Crystal & Method & r(V-F), leaving ligand, reactant geometry [Å] & Total Mayer-Wiberg bond order to the leaving ligand & Relaxed force constant of the dissociating bond [N/m] & QTAIM charge of the leaving ligand in the reactant [e] & non-ZPE-corrected dissociation energy to fragments in their unrelaxed geometries [kJ mol⁻¹] \\
\hline
gas-phase reaction VF3 → VF2 + F & PBE0-D3(BJ) & 1.749 & 0.79 & 367 & -0.66 & 521 \\